HfNb$_{2}$NiSi$_{4}$ (Pm, #6)
functional: LAK
remark: doubtful: it includes the strain energy of another functional's geometry
formation energy: -0.43 eV atom⁻¹